{"formula": "rutile GeO2", "sg": "P42/mnm", "case": "Ca migration by the interstitial mechanism, path: the lowest for long-range travel along one line, charge +2", "xc": "r2SCAN", "remark": "a rival form or path lies close; not checked against measurements", "migration volume (positive if pressure raises the barrier) [Å^3]": 2.1, "∂Em/∂ε_biax in the (001) plane, tensile strain positive [meV/%]": -280, "lower limit over orientations of the slope of hopping barrier versus tensile strain, uniaxial loading along [100] [meV/%]": -127, "maximum strain derivative of the migration barrier over orientations, uniaxial stress along [100] (tensile strain positive) [meV/%]": -21}
{"formula": "magnesia", "case": "Li–vacancy pair moving on the Mg sublattice, path: the lowest for long-range travel, charge -3", "xc": "PBEsol", "remark": "the pair may not be bound; a rival form or path lies close; not checked against measurements", "migration volume (positive if pressure raises the barrier) [Å^3]": 5.7, "lowest slope of migration energy vs. tensile biaxial strain in the (001) plane among hop orientations [meV/%]": -92, "strain derivative of the migration barrier for biaxial strain in the (001) plane (tensile positive), maximum over orientations [meV/%]": -70, "lower limit over orientations of the slope of hopping barrier versus tensile strain, uniaxial loading along [110] [meV/%]": -110, "maximum strain derivative of the migration barrier over orientations, uniaxial stress along [110] (tensile strain positive) [meV/%]": 24}
{"formula": "gallium(III) arsenide", "case": "Ni_i migration, path: the lowest for long-range travel, charge 0", "xc": "PBEsol", "remark": "the same calculation in r2SCAN missed its lab check", "migration volume (positive if pressure raises the barrier) [Å^3]": -2.4, "lowest slope of migration energy vs. tensile biaxial strain in the (001) plane among hop orientations [meV/%]": 11, "strain derivative of the migration barrier for biaxial strain in the (001) plane (tensile positive), maximum over orientations [meV/%]": 13, "lower limit over orientations of the slope of hopping barrier versus tensile strain, uniaxial loading along [110] [meV/%]": -7, "maximum strain derivative of the migration barrier over orientations, uniaxial stress along [110] (tensile strain positive) [meV/%]": 19}